Simulation summary

r2SCAN+U+rVV10 run on MnPaBr6 in R-3 finished: energy of formation = -1.49 eV/atom
r2SCAN run on Cs2CrO4 in Pnma finished: nearest neighbours (Cr–O) = 1.64 Å, nearest neighbours (Cs–O) = 3.00 Å